Computed values

Compound & Symmetry & Functional & Result \\
\hline
orthorhombic La$_{5}$Zn$_{2}$O$_{2}$ & Ima2 & r2SCAN+rVV10 & shear modulus G 18.0 GPa; Young modulus 48.9 GPa; transverse contraction ratio 0.36; theoretical density 6.09 g cm⁻³; bulk modulus of elasticity 59.0 GPa; universal anisotropy factor A$_{U}$ 0.69 \\
monoclinic C$_{7}$H$_{4}$O$_{2}$SZn & C2/c & r2SCAN+rVV10 shifted to the HSE06 gap & refractive index at 589 nm for light polarized nearly perpendicular to the ab plane 1.67; n (E ∥ b, λ = 589 nm) 2.01; refractive index n at 7° from [100] (λ = 589 nm) 2.05 \\
rhombohedral Mg$_{2}$AgZn$_{16}$ & R3m & DFT (r2SCAN) & reflectivity at 450 nm 79 %; reflectivity at 550 nm 78 %; reflectivity at 633 nm 76 %; reflectivity at 650 nm 76 % \\
hexagonal iridium trioxide & P6$_{3}$22 & DFT (r2SCAN) & average Bader charge of Ir 2.30 e; average Bader charge of O -0.77 e \\
hexagonal Zr$_{5}$MnSb$_{3}$ & P$\bar{6}$2m & DFT (r2SCAN) & fractional change in magnetic moment per fractional change in volume 0.98; bulk modulus of elasticity 114 GPa \\
monoclinic Na$_{5}$SiAs$_{3}$ & P2$_{1}$/c & DFT (r2SCAN) & stiffness matrix element C$_{11}$ 56.7 GPa; stiffness matrix element C$_{12}$ 17.3 GPa; stiffness matrix element C$_{13}$ 24.1 GPa; stiffness matrix element C$_{22}$ 46.0 GPa; stiffness matrix element C$_{23}$ 19.4 GPa; stiffness matrix element C$_{33}$ 48.1 GPa \\
rhombohedral CuNi$_{3}$Se$_{6}$ & R3 & DFT (r2SCAN) & net spin moment 0.0 μB per atom \\
NaCaHgF6 & P42nm & DFT (r2SCAN) & volume per atom 15 Å3/atom \\
trigonal Na$_{2}$Pd(OH)$_{6}$ & P$\bar{3}$ & r2SCAN+rVV10 & energy separation between the two highest valence bands 0.32 eV \\
monoclinic ordered Cd$_{0.5}$Zn$_{0.5}$O & P2$_{1}$ & DFT (r2SCAN) & volume per atom 13 Å3/atom \\
tetragonal Sc$_{4}$Ni$_{3}$Ru & P4/mmm & DFT (r2SCAN) & spectral position of the reflectivity minimum 540 nm; reflectance at the dip 35 % \\
Cs3HoSb2 & Ibam & r2SCAN+rVV10 shifted to the HSE06 gap & static refractive index n(0) 2.44; electronic part of the relative permittivity (ε$_{el}$) 5.97; index of refraction at 589 nm 3.11; Δn(λ → ∞) 0.095; optical birefringence at 589 nm 0.134; photon energy hν at the 1 per micron onset of direct absorption 1.78 eV \\